DFT results

Compound  Space group  System  Functional  Remark  Binding energy of the solute–vacancy pair (positive values mean binding) [eV]
NiSi  Pnma  K migration by the vacancy mechanism, on Si's site, paired with a vacancy of Si, axes b < a < c  RPBE on r²SCAN geometries  not checked against measurements; the host rearranges differently round the pair and the lone vacancy  0.90
tantalum(IV) carbide  Fm-3m, #225  Sb diffusing by the vacancy mechanism, substitutional on the C site, paired with V_C  r2SCAN meta-GGA  not checked against measurements; may not be converged with the cell's size  0.42
titanium disilicide  Cmcm, #63  Ga diffusing by the vacancy mechanism, Si-site substitution plus Si vacancy, a < c < b cell convention  r2SCAN meta-GGA  not checked against measurements  -0.07
ScAl  Pm-3m, #221  Fe diffusing by the vacancy mechanism, substitutional on the Al site, paired with V_Al  PBEsol on r²SCAN geometries  not checked against measurements  0.14
OsAl  Pm-3m, #221  Na diffusing by the vacancy mechanism, substitutional on the Os site, paired with V_Os  r2SCAN meta-GGA  not checked against measurements  0.46
TiTaN2  I41/amd, #141  Cd diffusing by the vacancy mechanism, ordered alloy, substitutional on the N site, paired with a N vacancy  RPBE on r²SCAN geometries  not checked against measurements  0.61
rhodium aluminide  Pm-3m, #221  Cu diffusing by the vacancy mechanism, substitutional on the Rh site, paired with V_Rh  PBEsol on r²SCAN geometries  not checked against measurements  0.07
platinum dialuminide  Fm-3m, #225  Ag diffusing by the vacancy mechanism, substitutional on the Al site, paired with V_Al  PBEsol on r²SCAN geometries  not checked against measurements  0.01
iridium monosilicide  Pnma, #62  Ge diffusing by the vacancy mechanism, substitutional on the Si site, paired with a Si vacancy, b < a < c setting  PBEsol on r²SCAN geometries  not checked against measurements  0.09
ZrN  Fm-3m  Pd migration by the vacancy mechanism, on N's site, paired with a vacancy of N  r2SCAN meta-GGA  not checked against measurements  0.03
niobium subnitride  P-31m, #162  Bi diffusing by the vacancy mechanism, substitutional on the Nb site, paired with V_Nb  RPBE on r²SCAN geometries  not checked against measurements; the host rearranges differently round the pair and the lone vacancy  1.56
ditantalum carbide  P-3m1, #164  Ti diffusing by the vacancy mechanism, substitutional on the Ta site, paired with V_Ta  r2SCAN meta-GGA  not checked against measurements  0.06